Na2TiMoO6 (R-3)
functional: HSE06
calculated smallest direct gap: 4.67 eV
density: 3.90 g/cm^3

potassium auride (Fm-3m)
functional: HSE06
calculated electronic band gap: 2.6 eV